Computed values

Q: What does PBEsol give for orthorhombic Mg2O4Ti (space group No. 74) ((010) biaxial strain, ε = -0.8%) (remark: doubtful)?
A: The directionally averaged hole effective mass (harmonic mean) is 2.105 mₑ.